First-principles data

Q: What does r²SCAN give for the (210) twin plane in monoclinic HfO2 (remark: from thin grains and few k-points, so it can be tenths of an eV off; the two grains' band edges are offset, which narrows the gap; a lower structure may exist)?
A: The computed band gap is 4.26 eV.

Task: estimate the r²SCAN result for the Σ3 (55-7)//(-1-13) asymmetric [1-10] tilt grain boundary in cubic diamond Ge (remark: from thin grains and few k-points, so it can be tenths of an eV off; the two grains' band edges are offset, which narrows the gap; a lower structure may exist; may depend on the cell's size).
Answer: computed band gap 0.35 eV

Task: estimate the HSE06 on r2SCAN geometries result for Si (#227) (shear plane (111), shear direction [-1-12], remaining stresses zero) (remark: past the first instability in r2SCAN; on a coarse k-mesh that may miss the band edges).
Answer: band gap (at r2SCAN's highest stress) 0.00 eV

Q: What does HSE06 on r2SCAN geometries give for an ordered alloy with magnesium at a site fraction x = 1/8 on the aluminum sublattice of AlN (#186) (wurtzite, charge-neutral Al7MgN8 supercell, space group P3m1, (10-10)[-12-10] shear, other stress components relaxed) (remark: on a coarse k-mesh that may miss the band edges)?
A: The band gap (from the highest filled to the lowest empty level, so zero if the guest adds carriers, at r2SCAN's highest stress) is 0.54 eV.

Q: What does r²SCAN give for GaAs (#216) (strained along the (111) plane normal, no lateral cell relaxation) (remark: on a k-mesh that may miss the band edges)?
A: The computed band gap (at 0% tensile strain) is 0.91 eV, the computed band gap (at 1.2% tensile strain) is 0.78 eV, the computed band gap (at 3% tensile strain) is 0.58 eV, the computed band gap (at 6% tensile strain) is 0.27 eV, the computed band gap (at 9% tensile strain) is 0.00 eV and the computed band gap (at 12% tensile strain) is 0.00 eV.

Task: estimate the r²SCAN result for decohesion between adjacent (10-11) planes in Si3N4 (#176) (β-Si3N4-type structure, cut between atomic planes 0.26 Å apart, with N outermost on both sides) (remark: on a k-mesh that may miss the band edges).
Answer: computed band gap (rigidly separated, far apart) 0.28 eV

Task: estimate the r²SCAN result for LiTaO3 (R3c) (LiNbO3-type structure, in tension along [2-1-13], other stresses relaxed) (remark: on a k-mesh that may miss the band edges).
Answer: computed band gap (at 10% tensile strain) 4.14 eV

Q: What does HSE06 on r2SCAN geometries give for C (#227) (stretched along [100], otherwise unconstrained) (remark: on a coarse k-mesh that may miss the band edges)?
A: The band gap (at r2SCAN's highest stress) is 0.90 eV.

Task: estimate the HSE result for the Σ3 (110) twist grain boundary in rock-salt MgO (remark: from thin grains and few k-points, so it can be tenths of an eV off; the two grains' band edges are offset, which narrows the gap).
Answer: computed band gap 4.64 eV, highest occupied level relative to the bulk valence band maximum 0.21 eV and lowest empty level relative to the bulk conduction band minimum -1.66 eV

Task: estimate the HSE06 on r2SCAN geometries result for SiC (#186) (polytype 4H, shear plane (0001), shear direction [2-1-10], other σ_ij = 0) (remark: on a coarse k-mesh that may miss the band edges).
Answer: band gap (at r2SCAN's highest stress) 0.31 eV

Task: estimate the r²SCAN result for Al2O3 (R-3c) (corundum-type structure, in shear on (11-20) along [1-100], other stresses relaxed) (remark: past the first instability in r2SCAN; on a coarse k-mesh that may miss the band edges).
Answer: band gap (at r2SCAN's highest stress) 6.19 eV

Task: estimate the GGA-PBEsol result for the [1-10]-axis (111) symmetric tilt GB in rutile-structured SnO2 (remark: from thin grains and few k-points, so it can be tenths of an eV off).
Answer: computed band gap 0.87 eV

Q: What does dielectric-dependent range-separated hybrid r2SCAN give for free-standing monolayer 1T-ZrSe2?
A: The computed band gap is 1.82 eV.

Task: estimate the HSE result for free-standing monolayer WS2 (2H) under 2% biaxial compression.
Answer: computed band gap 2.55 eV